When ordered GeSe0.8S0.2 (C2/m, no. 12) is calculated with r2SCAN+rVV10, the calculated band gap is 0.00 eV.
We ran r²SCAN on FeCo2Be (P4/mmm, no. 123) and found that its calculated band gap is 0.00 eV.
When Zn3Sb2Se6 (I-43m, no. 217) is calculated with r²SCAN, the calculated band gap is 2.34 eV.
We ran HSE06 on TlGaAl2S5 (Pna2_1, no. 33) and found that its calculated band gap is 3.70 eV.
When HBO2 (P2_1, no. 4) is calculated with r²SCAN, the calculated band gap is 7.86 eV.
We ran r2SCANh on CdGa18P18S (R3, no. 146) (no spin) and found that its calculated band gap is 2.36 eV.
When K2Ba4Sn7Sb2O24 (C2/m, no. 12) is calculated with r²SCAN, the calculated band gap is 2.92 eV.
When InSiAsO6 (P4_2nm, no. 102) is calculated with HSE06, the calculated band gap is 3.20 eV.